DFT results

Within DFT-r2SCAN, La7Rh2Ge2 (space group Imm2) is found to have a magnetization M of 0.1 μ_B/atom.
Within r2SCAN+rVV10, CaSb2P (space group P4mm, no. 99) is found to have an interband ε2 at 0.5 eV of 16, an interband ε2 at 0.75 eV of 11, an interband ε2 at 1 eV of 12, an interband ε2 at 1.25 eV of 7.3, an interband ε2 at 1.5 eV of 6.2 and an interband ε2 at 2 eV of 6.9.
Within DFT-r2SCAN, Sr3Pd2Au (space group Cmmm, no. 65) is found to have a reflectivity (450 nm) of 49 %, a reflectivity (550 nm) of 56 %, a reflectivity (633 nm) of 57 % and a reflectivity (650 nm) of 57 %.
Ti5TaRh4 (space group P4/mmm, no. 123) was studied in DFT-r2SCAN, where its CIELAB lightness L* equals 74, its a* (CIELAB colour) equals 3, its CIELAB b* equals 0.00 and its C*ab equals 3.